Calculated properties

Crystal & Symmetry & Case & Method & Remark & Defect formation energy [eV] \\
\hline
MoNb$_{11}$ & No. 12 & neutral V$_\text{Nb}$ defect (site 4 of 5), 36-site supercell, μ_Mo at the Mo-rich limit & DFT-r2SCAN & - & 3.18 \\
AsGa$_{6}$P$_{4}$Sb & No. 156 & neutral V$_\text{P}$ defect (site 4 of 4), 36 atoms per supercell, pure elements as reference & MS-PBEl & doubtful: it includes the strain energy of another functional's geometry & 3.43 \\
AsTeY & No. 129 & neutral As$_\text{Te}$ defect, 48 atoms per supercell, pure elements as reference & DFT-HSE06 & doubtful: it includes the strain energy of another functional's geometry & 0.63 \\
Mg$_{6}$Sr$_{2}$Zn$_{3}$ & No. 157 & neutral V$_\text{Mg}$ defect (8-fold site), 33 atoms per supercell, pure elements as reference & DFT-PBEsol & - & 0.72 \\
W2Ir5Pt & Amm2 & neutral Pt vacancy, 32-atom cell, from the pure elements & DFT-HSE06 & doubtful: it includes the strain energy of another functional's geometry & 2.15 \\
AlAsIn$_{2}$P$_{2}$ & No. 156 & neutral Al$_\text{In}$ defect (site 3 of 4), 48 atoms per supercell, pure elements as reference & TPSS & doubtful: it includes the strain energy of another functional's geometry & -0.89 \\
TiRh6Al5 & Cmmm & neutral Al vacancy (site 1 of 3), 36-atom cell, from the pure elements & rev-vdW-DF2 & doubtful: it includes the strain energy of another functional's geometry & 1.99 \\
Ti4TaGe3 & I4/mcm & neutral Ge vacancy (next to 2 Ta and 8 Ti), 32-atom cell, from the pure elements & PET-OMAD-S (machine-learned potential) & - & 3.70 \\
Ba2SrZn & P4/mmm & neutral Sr-on-Ba antisite, 32-atom cell, from the pure elements & DFT (LDA) & doubtful: it includes the strain energy of another functional's geometry & 0.03 \\
Al$_{4}$MoNbNi$_{2}$ & No. 115 & neutral V$_\text{Al}$ defect (next to 4 Al, 4 Nb and 4 Ni), 32 atoms per supercell, pure elements as reference & DFT-HSE06 & doubtful: it includes the strain energy of another functional's geometry & 2.10 \\
pyrite-type palladium dinitride & No. 205 & neutral Li$_\text{i}$ defect, 48-site supercell, μ_Pd at the Pd-rich limit & rev-vdW-DF2 & doubtful: it includes the strain energy of another functional's geometry & 0.09 \\
Sc5Pd4Si6 & C2/m & neutral O interstitial, 30-atom cell, from the pure elements & DFT-r2SCAN & - & -3.05 \\
BiCsF$_{6}$Rb$_{2}$ & No. 146 & neutral V$_\text{F}$ defect (site 2 of 2), 40 atoms per supercell, pure elements as reference & DFT-HSE06 & doubtful: it includes the strain energy of another functional's geometry & 5.19 \\
Al$_{2}$In$_{3}$N$_{5}$ & No. 166 & neutral In$_\text{Al}$ defect, 70 atoms per supercell, pure elements as reference & DFT-r2SCAN & - & 2.94 \\
CuRh$_{3}$Sc$_{4}$ & No. 123 & neutral N$_\text{i}$ defect, 32 atoms per supercell, pure elements as reference & DFT-HSE06 & doubtful: it includes the strain energy of another functional's geometry & -1.80 \\
Au$_{3}$Cu$_{3}$PdSn$_{5}$ & No. 8 & neutral Au$_\text{Sn}$ defect (site 2 of 5), 36 atoms per supercell, pure elements as reference & DFT (LDA) & doubtful: it includes the strain energy of another functional's geometry & 1.16 \\
MgY4Te5 & I4/m & neutral Y vacancy, 30-atom cell, from the pure elements & DFT-r2SCAN & - & 0.24 \\
BiCr$_{4}$Se$_{8}$ & No. 166 & neutral B$_\text{i}$ defect, 26 atoms per supercell, pure elements as reference & DFT-PBEsol & - & 1.38 \\
V$_{3}$W & No. 123 & neutral vanadium-on-W antisite defect, 32-site supercell, μ_W at the W-rich limit & DFT-PBEsol & - & 0.20 \\
AuSbSn & No. 156 & neutral Sn$_\text{Sb}$ defect, 27 atoms per supercell, pure elements as reference & PET-OMat-S (machine-learned potential) & - & -0.08 \\
Y3TaPt12 & P4/mmm & neutral Pt-on-Y antisite (site 2 of 2), 32-atom cell, from the pure elements & AM05 & doubtful: it includes the strain energy of another functional's geometry & 4.72 \\
N$_{4}$Sc$_{5}$ & No. 166 & neutral V$_\text{Sc}$ defect (site 3 of 3), 36-site supercell, μ_N at the N-rich limit & DFT (LDA) & doubtful: it includes the strain energy of another functional's geometry & 2.25 \\
InMg$_{7}$ & No. 225 & neutral V$_\text{In}$ defect, 64-site supercell, μ_Mg at the Mg-rich limit & optB88-vdW & doubtful & 0.71 \\
Al$_{2}$CuIr & No. 225 & neutral V$_\text{Al}$ defect, 32 atoms per supercell, pure elements as reference & optB88-vdW & doubtful: it includes the strain energy of another functional's geometry & 1.20 \\